First-principles data

With PBEsol + Landauer transport, we obtain for the ruthenium-containing Σ = 7 (321)[-111] symmetrical tilt boundary in face-centred cubic Cu (substituting for Cu, 4.18 solute atoms per nm²) (remark: the same calculation in r2SCAN missed its lab check on pure metals' clean boundaries; what a magnetic solute adds depends strongly on the functional; the functionals differ on the solute's moment; may not be converged; its magnetic state is unsure) a spin-up RA product of 1.50 fΩ m² and a RA of the spin-down channel alone of 1.50 fΩ m².